Computed values

DFT (PBEsol) predicts that Sc2InAl3N6 (P-3m1, no. 164) has an elastic tensor component C13 of 94.44 GPa, an elastic tensor component C33 of 497.8 GPa, an elastic tensor component C44 of 136.6 GPa, a Voigt-Reuss-Hill Poisson ratio ν_VRH of 0.226, a polycrystalline longitudinal sound velocity of 9.149 km/s and a transverse sound velocity vt of the polycrystalline aggregate of 5.442 km/s.
HISS gives ordered Ga0.8Al0.2P (I-4, no. 82) an elastic tensor component C13 of 67.48 GPa, an elastic tensor component C33 of 154.2 GPa, an elastic tensor component C44 of 77.13 GPa, a Voigt-Reuss-Hill Poisson ratio ν_VRH of 0.238, an empirically predicted hardness HV of 9.243 GPa and a polycrystalline longitudinal sound velocity of 6.834 km/s.